Simulation summary

Within GGA-PBEsol, trigonal NaGeO6I (P312) (under biaxial strain of -1% in the (0001) plane) (remark: without LO-TO splitting) is found to have a highest-frequency Γ mode without LO–TO splitting of 699 1/cm.

Ga5As2Sb3 (Imm2) was studied in GGA-PBEsol (remark: without LO-TO splitting), where its highest-frequency Γ mode without LO–TO splitting equals 250 1/cm.

triclinic Hg2SbI2 (P-1) was studied in HSE06+D3(BJ) (remark: without LO-TO splitting), where its highest-frequency Γ mode without LO–TO splitting equals 185 1/cm.

trigonal Zr3Ti2NbN6 (P3m1) was studied in MACE-MPA-0 (machine-learned potential) (remark: without LO-TO splitting), where its highest-frequency Γ mode without LO–TO splitting equals 501 1/cm.

tetragonal RuPb2 (I4/mcm) was studied in HSE (remark: without LO-TO splitting), where its highest-frequency Γ mode without LO–TO splitting equals 187 1/cm.

Within GGA-PBEsol, rhombohedral RbZn4P2Bi (R-3m) (remark: without LO-TO splitting) is found to have a highest-frequency Γ mode without LO–TO splitting of 310 1/cm.

L12 MnPt3 (under biaxial strain of +2% in the (111) plane) was studied in GGA-PBEsol (remark: without LO-TO splitting), where its highest-frequency Γ mode without LO–TO splitting equals 209 1/cm.

Within HSE, CaAg2Ge (R-3m) (remark: without LO-TO splitting) is found to have a highest-frequency Γ mode without LO–TO splitting of 185 1/cm.